Calculations on the reaction MoO2I2* + Zn* → MoO2I* + ZnI* on Mo(110) precovered with 14.3 Zn per nm² (1.12 nm² cell) with optB88-vdW//rev-vdW-DF2 (remark: the same calculation in rev-vdW-DF2 missed its lab check on clean surfaces' barriers; an adsorbed state may be short-lived; it may split as it lands; no saddle, as the path falls straight to the products) yield a ΔE_max of the proposed path vs. separately adsorbed reactants of 0.01 eV.